crystal, symmetry, functional, electron band mass [m_e]
C4H10N2O4, P212121, HSE06+D3, 2.96